First-principles data

BiSb23Te24 (P3m1) by r2SCAN+D3(BJ) -> a-axis lattice constant 8.603 angstrom, cell parameter along the c axis 24.26 angstrom